DFT results

formula	space group	functional	result	experimental value
trigonal LaB12H12	P31c	HSE06	size of the largest magnetic moment inside any lanthanum atomic sphere 0.27 Bohr magnetons	-
orthorhombic RbBeTiS3	Cmcm	HSE06	size of the largest magnetic moment inside any titanium atomic sphere 0.82 Bohr magnetons	-
tetragonal Mg6ZnCoO8	P4/mmm	HSE06	size of the largest magnetic moment inside any cobalt atomic sphere 2.60 Bohr magnetons	-
orthorhombic Ra2Cd(PO4)(P2O7)	Imm2	HSE06	size of the largest magnetic moment inside any oxygen atomic sphere 0.36 Bohr magnetons	-
triclinic Ba2Mn(AsO4)2	P-1	HSE06	size of the largest magnetic moment inside any manganese atomic sphere 4.18 Bohr magnetons	-
triclinic MoO2Te	P-1	HSE06	size of the largest magnetic moment inside any molybdenum atomic sphere 1.74 Bohr magnetons	-
orthorhombic MnGeO4	Cmmm	HSE06	size of the largest magnetic moment inside any manganese atomic sphere 2.60 Bohr magnetons	-
CuF2·2H2O	C2/m	HSE06	size of the largest magnetic moment inside any copper atomic sphere 0.81 Bohr magnetons	ordered moment 0.8 μB (for Cu, neutron diffraction)
monoclinic NaAg2AuCl8	P2/m	HSE06	size of the largest magnetic moment inside any silver atomic sphere 0.41 Bohr magnetons; size of the largest magnetic moment inside any chlorine atomic sphere 0.27 Bohr magnetons	-
cubic Ba2NiReO6	Fm-3m	HSE06	size of the largest magnetic moment inside any nickel atomic sphere 1.76 Bohr magnetons; size of the largest magnetic moment inside any rhenium atomic sphere 0.47 Bohr magnetons	Ba2NiReO6 (six-layer hexagonal, P3m1): ordered moment 1.6 μB (for Ni, along c, neutron powder diffraction)
trigonal CoPaI6	P-31m	HSE06	size of the largest magnetic moment inside any cobalt atomic sphere 2.10 Bohr magnetons; size of the largest magnetic moment inside any protactinium atomic sphere 0.17 Bohr magnetons	-
tetragonal PtCrTaO6	P42nm	HSE06	size of the largest magnetic moment inside any chromium atomic sphere 2.44 Bohr magnetons	-
Rb2FeGeF6	Immm	HSE06	size of the largest magnetic moment inside any iron atomic sphere 3.48 Bohr magnetons	-
trigonal RbTl3Cr2Cl9	P-3m1	HSE06	size of the largest magnetic moment inside any chromium atomic sphere 3.09 Bohr magnetons	-
CoRu2O6	Cmmm	HSE06	size of the largest magnetic moment inside any cobalt atomic sphere 2.56 Bohr magnetons; size of the largest magnetic moment inside any ruthenium atomic sphere 1.48 Bohr magnetons; size of the largest magnetic moment inside any oxygen atomic sphere 0.14 Bohr magnetons	-
monoclinic Ca2PtIrO6	C2/m	HSE06	size of the largest magnetic moment inside any iridium atomic sphere 0.49 Bohr magnetons	-